crystal, symmetry, system, theory, remark, result
W, #229, interstitial fluorine atom, r2SCAN meta-GGA, -, "Ω_rel (supercell size: 216 sites) 11.6 Å³; distance from the point-defect atom to the closest tungsten atom 2.02 angstrom; Q_Bader(F), defect atom -0.84 e"
γ-InSe, #160, "tin dopant on a selenium site, on the 3a site with 3 In neighbours at a mean 2.65 Å", r2SCAN+rVV10 with HSE06 band edges, a further charge may be stable, most positive stable charge state 0.00 e
surface-hydroxylated m-ZrO₂(-111) (4.5 OH_br/nm²), -, "surface Zr atom (bonded to 6 O, and to Cl of the adsorbate; 1.6 Å below the adsorbate-free surface's top heavy atom) beside the adsorbed product of the step O-HfCl3* + H2O → O-HfCl2(OH)* + HCl (earlier: HfCl4 binds at O-H and loses Cl as HCl), coverage 0.75 per nm²", r2SCAN+rVV10, the product may have lower forms, smallest bond length d(Zr–O) 2.02 angstrom; distance from Zr to its farthest bonded O neighbor 2.31 angstrom; length of the Zr-Cl bond to the adsorbed species 2.86 angstrom
substitutional I at the Ti site 5.1 Å below the Si/Ti-terminated Ti5Si3(0001) surface, -, structural relaxation displaces iodine from the site, rev-vdW-DF2, "this method missed its lab check on pure metals; a whole plane shifted sideways, so it may depend on the slab's size", "I-for-Ti substitutional energy with μ(I) = E(HI, gas) − ½E(H₂, gas) and μ(Ti) = E(solid Ti) per atom 3.28 eV"
adsorbate-free Rh(111), -, "N atom (in C2H6N; bonded to 2 C, and to 2 Rh of the surface) of reacted Sn(NMe2)4 (split into C6H18N3Sn (on Rh) and C2H6N (on Rh)), coverage 1.01 per nm²", RPBE ΔSCF on r2SCAN+rVV10 geometries, "its lab check passed, but had no case like this; other products may be lower", binding energy Eb of the nitrogen 1s level with respect to the Fermi energy after calibration to one experimental line 398.49 eV
"Ni(CH₂CHCH₂)₂ + SiH₄ → Ni(CH₂CHCH₂)(SiH₃) + CH₃CHCH₂ (silylation, gas phase)", -, -, transition-state theory with Eckart tunneling on PBE0-D3(BJ)//ωB97X-D3(BJ), not checked against measurements, log₁₀[k∞(100 °C)/(cm³ molec⁻¹ s⁻¹)] -21.1; log₁₀[k∞(200 °C)/(cm³ molec⁻¹ s⁻¹)] -19.3; log₁₀[k∞(300 °C)/(cm³ molec⁻¹ s⁻¹)] -18.1; log₁₀[k∞(400 °C)/(cm³ molec⁻¹ s⁻¹)] -17.3
one F atom on free-standing monolayer 1H-MoS2 with O in place of one S of the upper face, -, where it lands from below, rev-vdW-DF2 on r2SCAN+rVV10 geometries, -, total magnetic moment 1 μB
dissociation of adsorbed CHNH₂ into adsorbed CNH₂ and H on the Al/Co-terminated CoAl(110) surface, -, -, harmonic transition-state theory on RPBE//rev-vdW-DF2, the saddle is mainly another motion than the bond's breaking, "log10 of the rate constant of the forward reaction in s⁻¹ at 200 °C 11.6; log10 of the rate constant of the forward reaction in s⁻¹ at 300 °C 11.9; log10 of the rate constant of the forward reaction in s⁻¹ at 400 °C 12.1; log₁₀(k_−1/s⁻¹), reverse step, per site with θ = 1 for each reacting adsorbate, T = 300 °C 0.5"
bare α-MoO3(010), -, "ligand transfer O* + NbCl5 → O-NbCl4* + Cl*, which hands Cl to a top Mo atom (originally bonded to 6 O), 1.29 nm² cell", RPBE//r2SCAN+rVV10, not checked against measurements; other bonds change too; the slab may be too thin, "ΔE_rxn (separated reactants → product, most favourable site found) 1.62 eV"
dissociation of SiHBr* into SiH* and Br* on Si-terminated hexagonal MoSi₂(10-11), -, -, harmonic transition-state theory on rev-vdW-DF2, this method missed its lab check on barriers; the surface itself rearranges, "log₁₀(k_−1/s⁻¹), reverse step, per site with θ = 1 for each reacting adsorbate, T = 300 °C 4.9"
"aniline adsorbed on Si(110), with one H on each top Si atom", -, "coverage 0.80 per nm², intact", ωB97M-V//r2SCAN+rVV10, not checked against measurements, E_ads (negative for stable adsorption) -0.58 eV
H-covered Si(110), -, "neutral N atom on Si's site, 1.25 nm² cell", rev-vdW-DF2//r2SCAN+rVV10, r2SCAN+rVV10 missed its lab check, "segregation energy from the sixth atomic layer to the top atomic layer, with that site's H gone to the gas as ½ H2 (negative if favourable) -1.88 eV"
(32-52) twin interface in hcp Zr, -, -, r2SCAN meta-GGA, this method missed its lab check; may include another fault beside the boundary; a lower structure may exist; may depend on the cell's size, grain boundary energy (γgb) 0.621 J/m²; area-normalised excess volume 0.04 angstrom
amorphous In-Ga-Zn oxide (In:Ga:Zn = 1:3:2), -, "Ga atom (with a share of the trapped electrons; neighbours O at 1.89, 1.91, 2.04 and 2.10 Å; nearest metal Ga at 2.45 Å; 2.42 Å from the defect) at interstitial H (charge -1; as a hydroxyl; nearest metals Ga at 2.4 Å, Zn at 2.7 Å, Ga at 2.9 Å, In at 3.1 Å and In at 3.2 Å)", r2SCAN meta-GGA, "such values missed their lab check; a learned potential made the glass; metals trap two of the electrons, and in HSE06 such forms are almost never as stable as charge +1; includes a lasting rearrangement of the glass", ⁷¹Ga NMR quadrupolar coupling parameter C_Q -18.4 MHz; quadrupolar asymmetry parameter ηQ 0.66
dissociation of adsorbed COH into adsorbed CO and H on Ru(0001), -, -, rev-vdW-DF2, not checked against measurements, "surface reaction energy ΔE, each adsorbate in its own cell -0.74 eV"
a-Si₃N₄ surface bearing 4.3 NH₂ groups and 4.3 NH groups per nm², -, "reaction N-H* + HfCl4 → N-HfCl3* + HCl at a full inhibitor layer of trichloro(propyl)silane (bound by Si(nPr)Cl3 + H* → SiC3H7Cl2* + HCl; 2.6 per nm²), less one molecule per cell,, 1.16 nm² cell, gas at 10 Pa", transition-state theory on HSE06-D3(BJ)//r2SCAN+rVV10, not checked against measurements; an unconfirmed saddle; its edge-sharing tetrahedra may be unusually reactive; one patch of a glass that a learned potential made; the slab has a lower form; with estimated vibrations, "common logarithm of the net per-site reaction rate in s⁻¹ at 150 °C, competition from other reactions ignored -11.5; common logarithm of the net per-site reaction rate in s⁻¹ at 250 °C, competition from other reactions ignored -9.7; common logarithm of the net per-site reaction rate in s⁻¹ at 350 °C, competition from other reactions ignored -8.4"
diamond-cubic Ge, -, "substitutional carbon dopant, neutral, 1e20 defects/cm³", HSE06 (partly with r2SCAN force constants) + T-matrix and Boltzmann transport, the same calculation in r2SCAN missed its lab check, "kL (T = 300 K, boundary scattering length 20 nm) 7.21 W/(m·K); kL (T = 300 K, boundary scattering length 100 nm) 14.8 W/(m·K); kL (T = 300 K, boundary scattering length 1000 nm) 27.8 W/(m·K)"
the gas-phase ion-pair formation e⁻ + YH2(OH) → YH2⁺ + OH⁻ + e⁻, -, -, B2GP-PLYP-D3(BJ)//ωB97X-D3(BJ), not checked against measurements, thermochemical threshold at 0 K 10.09 eV
first intermediate in the aqueous cleavage of the Si-Si bond of SiH(OSiH3)2-SiH3 (a cluster model of silicon's native oxide) by OH⁻, -, "3 further explicit waters, etchant at 1 mol/L, associative path; at this point: adduct", ωB97M-V/SMD//B3LYP-D4, -, Si(central)–Si(leaving) Wiberg index 0.90; IAO partial charge of the central Si 1.22 e; partial charge on the leaving silicon from intrinsic atomic orbital analysis 0.28 e
*CH₃CH(CH₃)CH₃ → *CH₃CH(CH₂)CH₃ + *H on theta-CuAl₂(001) (Al-terminated), -, -, optB88-vdW//rev-vdW-DF2, the same calculation in rev-vdW-DF2 missed its lab check, Ea from the adsorbed reactant 1.52 eV; transition-state energy relative to the gas-phase reactant 1.09 eV
gaseous OCH2CF3⁺, -, "singlet, rearranged, cation of: 2,2,2-trifluoroethoxyl radical", ωB97X-D3(BJ), -, zero-point energy correction 1.252 eV; harmonic wavenumber of the lowest-frequency vibration 60 1/cm; largest harmonic wavenumber 3239 1/cm
baddeleyite-type HfO₂, -, "palladium dopant on a hafnium site, net spin 1 μB at charge -3 and 0 μB at charge -4", HSE06 hybrid DFT, it has rearranged away from the named sites; a lower electronic state was found; one vibration describes it poorly; such values missed their lab check, "Huang–Rhys factor for lattice relaxation after the charge-state change -4 → -3, evaluated in charge state -3 82; effective phonon energy at charge -3, -3/-4 configuration coordinate 21 meV; Huang–Rhys factor for lattice relaxation after the charge-state change -3 → -4, evaluated in charge state -4 77; effective phonon energy at charge -4, -3/-4 configuration coordinate 22 meV"
isolated neutral Pd–Au atom pair, -, "lowest electronic state found, the interaction energy over the bare nuclei's repulsion", scalar-relativistic r2SCAN, not checked against measurements, φ(r = 0.9 Å) 0.00771; φ(r = 1 Å) 0.00534; φ(r = 1.1 Å) 0.00374; φ(r = 1.2 Å) 0.00263; φ(r = 1.3 Å) 0.00184; φ(r = 1.4 Å) 0.00126
Cu₃Sn, #194, -, LAK, not checked against measurements, "a-axis ρ₀λ figure of merit in the constant-mean-free-path approximation 9.81 ×10⁻¹⁶ Ω m²; product of bulk resistivity and electron mean free path for current along c, with constant mean free path 9.86 ×10⁻¹⁶ Ω m²; directionally averaged resistivity–mean free path product, constant-λ approximation 9.82 ×10⁻¹⁶ Ω m²"